Calculated properties

PBEsol run on Cs₂CoClF₅ in #107 (remark: doubtful: the cell and its end members may not have kept one structure) finished: ΔE_mix vs. Fm3̄m Cs₂CoF₆ and Fm3̄m Cs₂CoCl₆ = 23.54 meV atom⁻¹
LDA+U run on Cs₂CoCl₅F in #107 (remark: doubtful: it includes the strain energy of another functional's geometry) finished: ΔE_mix vs. Fm3̄m Cs₂CoF₆ and Fm3̄m Cs₂CoCl₆ = 32.23 meV atom⁻¹